DFT results

Within r2SCAN, an H atom (neighbours In at 1.85 Å (which has 4 O), In at 1.90 Å (4 O); nearest O at 2.59 and 2.60 Å) at interstitial H (charge -1; as H on metal; nearest metals In at 1.8 Å, In at 1.9 Å, Ga at 3.1 Å, Ga at 3.2 Å and Zn at 3.4 Å) in amorphous-phase InGaZnO$_4$ (remark: such values missed their lab check, which had only other elements; a learned potential made the glass; usually not the lowest form at this charge; includes a lasting rearrangement of the glass) is found to have a quadrupole coupling C_Q of ²H of 0.062 MHz and a field-gradient asymmetry η of 0.33.